Computed values

We ran PET-OMat-S (machine-learned potential) on HfTiSi (space group P-62m, #189) and found that its heat of formation is -0.72 eV atom⁻¹.

When Nb5Co6Pt (space group Immm, #71) is calculated with r²SCAN, the V/N is 13.8 Å³/atom.